compound & space group & case & theory & remark & result \\
\hline
clean Ru(0001) surface & - & reaction Ru(EtCp)(dmpd) → C14H19Ru* + H* (by C-H scission; Ru(EtCp)(dmpd) = (2,4-dimethylpentadienyl)(ethylcyclopentadienyl)ruthenium) at a full inhibitor layer of 3-hexyne (bound by hexyne → C6H9* + ½ H2; 3.2 per nm²), less one molecule per cell,, 1.57 nm² supercell & optB88-vdW//r2SCAN+rVV10 & not checked against measurements; an unconfirmed saddle & transition-state energy relative to the separated reactants 0.82 eV; ΔE‡ (from the adsorbed state) 1.62 eV; ETS(inhibited) − ETS(uninhibited), each at its best site 1.87 eV \\
HCl on the clean Ti-terminated TiN(111) surface & - & adsorbed as the whole molecule, 1.08 per square nanometre & r2SCAN+rVV10 & this method missed its lab check; the slab's magnetism is unchecked; the slab's magnetism is probably much exaggerated; at best metastable, as a reacted form is lower in r2SCAN+rVV10 & adsorption energy (negative if bound) -0.41 eV \\
gas-phase dissociative electron attachment e⁻ + Sn(NEtMe)2 → Sn(NEtMe) + NEtMe⁻ & - & - & r2SCAN-D4//ωB97X-D3(BJ) & not checked against measurements & thermodynamic threshold (T = 0 K) 1.85 eV \\
Si dangling bond (two Si and one O back bonds) near the interface of HfO2 on Si(001) with a SiO2 interlayer & - & 0.6 Å into the Si from interface 1, the upper (001) face of Si against SiO2, total charge 0, reaction: Si-Cl + H2O → Si-OH + HCl & r2SCAN+rVV10 + transition-state theory with a kT/h prefactor & one path at one site in one model; the bonds that change differ from those named; not checked against measurements & base-10 logarithm of the zero-point-corrected forward rate in s⁻¹ at 125 °C 8.2; base-10 logarithm of the zero-point-corrected forward rate in s⁻¹ at 400 °C 10.4; zero-point-corrected log10 of the reverse reaction rate in s⁻¹ at 125 °C -26.8; zero-point-corrected log10 of the reverse reaction rate in s⁻¹ at 400 °C -10.4 \\
amorphous multicomponent oxide with In, Ga and Zn cations in a mole ratio of 5:1:3 & - & O atom (bonded to 4 In; 2.93 Å from the defect) at an O vacancy holding one H (charge +1; as H on metal; the missing O was bonded to 3 In and 1 Zn; nearest metals In at 2.0 Å, In at 2.2 Å, Zn at 2.2 Å, In at 2.7 Å and In at 3.5 Å) & HSE06 on r2SCAN geometries & such values missed their lab check; a learned potential made the glass & ¹⁷O QCC (C_Q) 3.35 MHz \\
amorphous form of InGaZnO4 & - & In atom (bonded to 5 O at 2.02 to 2.40 Å), pristine, quenched model 8 & r2SCAN with semicore states & such values missed their lab check, which had only other elements; a learned potential made the glass & ¹¹⁵In NQCC (C_Q) 336 MHz \\
CF2 adsorbed on low-cristobalite SiO2(101) with a surface Si–CH3 density of 4.9 nm⁻² & - & coverage 0.61 per nm², reacted: CHF2 (with H from the surface, on C) & HSE06-D3//r2SCAN+rVV10 & not checked against measurements; other products may be lower & reactive adsorption energy from the gas (negative if exothermic) -2.84 eV \\
CH3F adsorbed on the Al/Ni termination of NiAl(110) & - & - & r2SCAN+rVV10//rev-vdW-DF2 & the same calculation in rev-vdW-DF2 missed its lab check & adsorption energy E_ads (negative = bound) -0.30 eV; formation energy (gas-phase references: CH4, HF, H2) 0.90 eV \\
InCp adsorbed on hydroxylated α-Al2O3(0001), with 15.3 bridging OH per nm² & - & coverage 0.73 per nm², intact & ωB97M-V//r2SCAN+rVV10 & not checked against measurements & adsorption energy (negative if bound) -0.61 eV \\
SiBr3N(CH3)2* → N(CH3)2* + SiBr3* on Si-terminated C54-TiSi2(111) & - & - & rev-vdW-DF2 & this method missed its lab check; a lower path, on which other bonds change too, may exist; only an estimate, as no saddle converged; further bonds break past the saddle & energy barrier for the surface reaction from the adsorbed initial state 0.99 eV; transition-state energy referenced to the vapour-phase reactant 0.26 eV \\
amorphous multicomponent oxide with In, Ga and Zn cations in a mole ratio of 2:1:1 & - & O atom (bonded to 1 In, 1 Ga and 1 Zn; 3.44 Å from the defect) at an O vacancy holding two H (charge +2; as one H on metal and a hydroxyl; the missing O was bonded to 2 Ga and 1 Zn; nearest metals Ga at 1.8 Å, Ga at 1.9 Å, Zn at 2.1 Å, Ga at 2.5 Å and Ga at 3.7 Å) & r²SCAN & not checked against measurements; a learned potential made the glass; without the cell's charged background, about 0.2 eV higher per unit of positive charge; with the core hole its sign may differ & O 1s BE shift (initial state only) vs. mean O BE of the defect-free film -0.07 eV; initial-state ΔBE(O 1s) vs. the same atom without the defect 0.24 eV \\
gas-phase dissociation Et2S2⁻ → CH3CH2SSCH2 + CH3⁻ & - & parent molecule: diethyl disulfide & ωB97M-V//ωB97X-D3(BJ) & not checked against measurements & D(0 K) 3.68 eV \\
zinc-blende InP & F-43m & O migration by the interstitial mechanism, path: the lowest for long-range travel, charge 0 & GGA-PBEsol & the same calculation in r2SCAN missed its lab check & lowest principal component of the activation elastic dipole tensor, transition state minus the orientation average of the ground state (positive if the crystal expands) -2.7 eV; second-largest eigenvalue of the migration dipole tensor P_sad − ⟨Pgs⟩, ground state averaged over its orientations, positive sign for dilation -2.1 eV; max. principal value of the migration dipole tensor, transition state minus orientational average of the ground state (> 0 for expansion) 0.7 eV \\
amorphous Ga-Zn oxide (Ga:Zn = 1:5) & - & O atom (bonded to 4 Zn; 3.96 Å from the defect) at interstitial H (charge +1; as a hydroxyl; nearest metals Zn at 2.4 Å, Zn at 2.6 Å, Zn at 2.6 Å, Zn at 3.0 Å and Ga at 3.0 Å) & HSE06 on r2SCAN geometries & such values missed their lab check; a learned potential made the glass & ¹⁷O QCC (C_Q) -1.49 MHz \\
single Sb adatom on free-standing monolayer h-BN with a six-atom ring vacancy & - & - & r2SCAN+rVV10 & this method missed its lab check & maximum binding energy over all sites, relative to the free atom (positive = bound) 4.92 eV; E_f at the lowest-energy site (μ_Sb = bulk Sb) -2.13 eV; most favorable site energy, adatom on the perfect sheet as reference -4.76 eV \\
wurtzite AlN with Mg on 25% of the cation sites and V on 12.5% of the cation sites & - & stress-free, one quasi-random Al30Mg12V6N48 cell & GGA-PBEsol & the same calculation in r2SCAN+rVV10 missed its lab check; the gap is narrow, which makes responses unsure & ε∞ (E ⊥ c) 5.92; ε∞ parallel to c 6.78 \\
the aqueous equilibrium [Al(NO3)(H2O)5]²⁺ ⇌ [Al(NO3)(OH)(H2O)4]⁺ + H⁺ & - & ligand, in any protonation state: nitrate & PBE0-D3(BJ)/SMD//B3LYP-D4 with 12 explicit outer waters & the same calculation in ωB97M-V/SMD missed its lab check; the method's mean absolute error on like measurements is 2.2 log units & acid dissociation exponent at 25 °C 4.1 \\
W2N & I41/amd & randomly placed Cl atoms on N sites, 12.0 per 100 lattice sites, or 36% of the N sites & r2SCAN on PBEsol geometries & the lattice partly rebuilt itself on relaxing; a cell changed shape, which a film might not allow; not fully relaxed & N(EF) 0.44 states/(eV atom) \\
second transition state in the aqueous oxidation of the Si-Si bond of Si(OH)3-SiH3 (a cluster model of silicon) by H2O2 & - & 4 further explicit waters, etchant at 1 mol/L, multistep oxidation; at this point: Si-O forms, Si-Si breaks, O-O breaks and 2 H transfers & B3LYP-D4/C-PCM & - & Si–Si(leaving group) distance 2.460 Å; imaginary-mode frequency νi (magnitude) 437 cm-1 \\
As-site-doped GaAs (F-43m) with 3.4×10²⁰ O atoms per cm³ (1.56% of that sublattice) & - & neutral dopants in a periodic supercell, undoped r2SCAN lattice parameters, without SOC & LAK on r2SCAN geometries & not checked against measurements & energy of the L valley above the CBM (undoped) 0.271 eV \\
H2O adsorbed on an amorphous Si3N4 surface carrying 4.3 F and 4.3 NH per nm² & - & adsorbed as the whole molecule, 0.86 per square nanometre & HSE06-D3//r2SCAN+rVV10 & not checked against measurements; one small patch, and a learned potential made the glass; the surface is metastable, as it has a lower form; at best metastable, as a reacted form is lower in r2SCAN+rVV10 & adsorption energy (negative if bound) -0.60 eV \\
AlN(10-10), with one NH2 on each top Al and one H on each top N & - & reaction N-AlMe(OiPr)* + H → N-AlMe* + iPrOH (ligand's removal by a hydrogen atom; following N-H* + AlMe2(OiPr) → N-AlMe(OiPr)* + CH4; the grafted Al is bonded to one N and one NH2 of the surface), 0.93 nm² cell & r2SCAN+rVV10 & - & Bader net atomic charge on the reacting Al atom, transition state 2.48 e; Bader net atomic charge on the reacting O atom, transition state -1.27 e; Bader net atomic charge on the reacting H atom, transition state 0.12 e \\
gaseous WI & - & - & ωB97M-V//PBE0-D3(BJ) & - & spin multiplicity of the ground state 6 \\
elemental silicon (Si) & - & substitutional Tc atom (Tc_Si), charge +1, spin 1, about Td symmetry, nucleus: Si with 4 Si at 2.35 to 2.37 Å, 3.89 Å from the atom with the most spin, mean of 12 alike & HSE & not fully relaxed; the isotropic part lacks core polarization & weakest principal silicon-29 hyperfine coupling -8.84 MHz; ²⁹Si principal hyperfine coupling constant (intermediate in magnitude) -8.84 MHz; silicon-29 hyperfine interaction along the principal axis of strongest coupling -12.7 MHz \\
clean W(110) surface & - & H2O adsorbed on a full inhibitor layer of hexamethyldisilazane (bound by SiMe3(NHSiMe3) → Si2C6H18N* + ½ H2; 2.0 per nm²), 1.48 nm² supercell & transition-state theory on rev-vdW-DF2//r2SCAN+rVV10 & r2SCAN+rVV10 missed its lab check on layers' densities and losses; includes a rearrangement of the surface; some of the layer's molecules broke further as it was packed & Arrhenius Ea for molecular desorption at 250 °C 0.49 eV; log10 of the molecular desorption rate constant in s⁻¹ at 150 °C 11.0; log10 of the molecular desorption rate constant in s⁻¹ at 250 °C 12.1; log10 of the molecular desorption rate constant in s⁻¹ at 350 °C 12.9 \\
m-hafnium(IV) oxide & - & N–N defect pair (N_O–N_O), charge +2, spin 1, on the O site with 3 Hf at a mean 2.08 Å and the O site with 3 Hf at a mean 2.08 Å, about C1 symmetry, nucleus: O with 3 Hf at 2.06 to 2.11 Å, 2.66 Å from the atom with the most spin, mean of 2 alike & HSE & - & ¹⁷O principal hyperfine coupling constant (smallest in magnitude) -2.09 MHz; intermediate-magnitude principal value of the ¹⁷O hyperfine tensor -2.15 MHz; ¹⁷O HFC principal value Aii (greatest in magnitude) -8.59 MHz; core-polarization contribution to the ¹⁷O isotropic hyperfine coupling constant 1.56 MHz \\
gas-phase reaction Se(OEt)2 → SeH(OEt) + MeCHO & - & - & r2SCAN-D4//PBE0-D3(BJ) & not checked against measurements & heat of reaction at 298 K (ΔH, negative if exothermic) 22.0 kJ/mol \\
coincidence interface of Al3Sc(111) with Ru(0001) & - & 3:13 coincidence cell, rotation angle 16.1°, Ru strained by 2.7% and 2.7% & r²SCAN & an idealized interface & shortest Al-Ru distance across the interface 2.42 Å; shortest Sc-Ru distance across the interface 2.45 Å \\
face-centered cubic elemental barium & - & after r2SCAN structural relaxation & LAK & the lattice has imaginary phonons at 295 K in one or more functionals & ρλ at constant λ 75.2 ×10⁻¹⁶ Ω m² \\
wurtzite CoO(0001) with 5.7 bridging OH per nm² (a model of cobalt's native oxide) & - & HfCl4 adsorbed, 1.40 nm² cell, gas at 10 Pa & transition-state theory on HSE06-D3(BJ)//r2SCAN+rVV10 & not checked against measurements; includes a rearrangement of the surface & log10 of the equilibrium fractional coverage by the intact molecule at 250 °C, ignoring reactions 0.0 \\
SrTiO3 perovskite (1 Y replacing Ti, 1 H interstitial, 8-f.u. cell) & - & most stable configuration found, fully relaxed, P1 symmetry, pseudocubic a ≤ b ≤ c & r2SCAN+rVV10 & this method missed its lab check; the cell is polar, so this may be a frozen ferroelectric's response; omits the quantum motion that keeps real SrTiO3 non-polar & soft phonon frequency for polarization along a 194 cm-1; frequency of the soft mode polarized along b 128 cm-1; frequency of the soft mode polarized along c 51 cm-1; fractional soft-mode contribution to ε_ion along a 0.18; soft-mode fraction of the ionic dielectric tensor component ε_ion,bb 0.16; Δε_soft/ε_ion along c 0.19 \\
3-layer MoS2 with AbA BcB AbA stacking & - & stacking notation starts at the bottom, capitals mark anions & LDA & not checked against measurements & VBM energy with the top-side vacuum level set to zero -5.425 eV; EC − E_vac,top -4.480 eV \\